Within HISS+SOC, BaMgAu₂Al₂ (P3̄m1) is found to have a computed electronic band gap of 0.0 eV.
GaBr₂I (C2/m) was studied in HISS, where its computed electronic band gap equals 2.8 eV.
Within LDA, CaYAsS (R3m) (on the lattice of CaYPS) is found to have a computed electronic band gap of 0.0 eV.
Within HSE12, Cs2CdGeCl6 (Fm-3m) is found to have a computed electronic band gap of 3.0 eV.
Within r2SCAN, LaScNb₂O₈ (I4̄) is found to have a computed electronic band gap of 3.9 eV.
Within HSE06, La₂Al₂S (C2/m) is found to have a computed electronic band gap of 0.0 eV.
Mg₃Al₂Se₆ (R3) was studied in B3PW91, where its computed electronic band gap equals 3.5 eV.
Pd₂Ni₃Sn₂ (R3̄m) was studied in HSE06, where its computed electronic band gap equals 0.0 eV.